Calculations on a Ga atom (with a share of the trapped electrons; neighbours O at 1.89, 1.96 and 1.96 Å; nearest metal Ga at 2.51 Å; 1.84 Å from the defect) at an O vacancy (charge 0; the missing O was bonded to 1 In and 2 Ga; nearest metals Ga at 1.6 Å, Ga at 1.8 Å, In at 2.3 Å, Zn at 2.9 Å and Zn at 3.0 Å) in InGaZnO4 (amorphous) with r2SCAN (remark: a learned potential made the glass) yield a defect-induced increase in the s-electron population of the atom's sphere of 0.15.